Computed values

compound; space group; functional; shear modulus [GPa]; Young's modulus [GPa]
bismuth zinc titanate; No. 1; r²SCAN+D4; 29; 75
Rh₃Pt₅Zn₄; No. 123; r²SCAN; 90; 237
LuTiO₃; No. 9; r²SCAN+U; 82; 212
TaNbIr6; Fm-3m; r²SCAN; 227; 558
CuAu-ordered Ga₂SbAs; No. 115; r²SCAN+rVV10; 40; 99
TiIn; No. 123; GGA-PBEsol; 63; 158
Mn4B6O12Te; I-43m; r²SCAN+U; 73; 191
YPt₄In₂; No. 139; r²SCAN; 37; 102